| formula | symmetry | functional | remark | formation energy [eV/atom] |
|---|---|---|---|---|
| Sn4Zn4Se7Te | P3m1 | AM05 | doubtful: it includes the strain energy of another functional's geometry | -0.39 |